Computed values

Task: estimate the HSE06 result for the (010) surface of RbKN4 (C2/m) (6.7 Å film).
Answer: electronic DOS in a window of about ±0.2 eV centered on the Fermi energy 0.579 states/eV per atom

Task: estimate the HSE03+SOC result for AuAsTe (Cm, No. 8).
Answer: electronic DOS in a window of about ±0.2 eV centered on the Fermi energy 0.262 states/eV per atom and Fermi-surface average of v_F 7.222 10⁵ m/s

Q: What does HISS give for a (001)-oriented surface of AgY2Se (Cmcm, No. 63) (slab thickness = 6.2 Å)?
A: The electronic DOS in a window of about ±0.2 eV centered on the Fermi energy is 0.610 states/eV per atom.

Task: estimate the r²SCAN result for a (100)-oriented surface of InMg5 (Amm2, No. 38) (slab thickness = 9.7 Å) (remark: doubtful).
Answer: electronic DOS in a window of about ±0.2 eV centered on the Fermi energy 0.411 states/eV per atom

Q: What does HSEsol give for a (001)-oriented surface of In2PtSc (Cmcm, No. 63) (slab thickness = 3.8 Å)?
A: The electronic DOS in a window of about ±0.2 eV centered on the Fermi energy is 1.083 states/eV per atom.

Q: What does r²SCAN give for a (100)-oriented surface of RhTiBaP2 (I-4m2, No. 119) (slab thickness = 7.9 Å)?
A: The electronic DOS in a window of about ±0.2 eV centered on the Fermi energy is 0.617 states/eV per atom.

Task: estimate the HSE06 result for a (100)-oriented surface of Mo2WO6 (P4_2/mnm, No. 136) (slab thickness = 9.8 Å).
Answer: electronic DOS in a window of about ±0.2 eV centered on the Fermi energy 0.227 states/eV per atom

Q: What does r2SCAN+rVV10 give for the (110) surface of Li2CdGe (Fm-3m) (4.5 Å film)?
A: The electronic DOS in a window of about ±0.2 eV centered on the Fermi energy is 0.277 states/eV per atom.

Task: estimate the PBEsol result for a (10-11)-oriented surface of Zn2Cu2PdTi2 (R-3m, No. 166) (slab thickness = 7.2 Å).
Answer: electronic DOS in a window of about ±0.2 eV centered on the Fermi energy 0.702 states/eV per atom and maximum spin magnetic moment on a single atom 0.000 Bohr magnetons

Task: estimate the PBEsol result for a (110)-oriented surface of Zn4AuCa5 (P4/mmm, No. 123) (slab thickness = 7.6 Å).
Answer: electronic DOS in a window of about ±0.2 eV centered on the Fermi energy 0.819 states/eV per atom

Task: estimate the LDA result for ZnLa2Ca (Immm, No. 71).
Answer: electronic DOS in a window of about ±0.2 eV centered on the Fermi energy 1.102 states/eV per atom and Fermi-surface average of v_F 2.931 10⁵ m/s

Task: estimate the r2SCAN+SOC result for a (101)-oriented surface of AuRu2Sc3 (P4/mmm, No. 123) (slab thickness = 12.3 Å).
Answer: electronic DOS in a window of about ±0.2 eV centered on the Fermi energy 0.491 states/eV per atom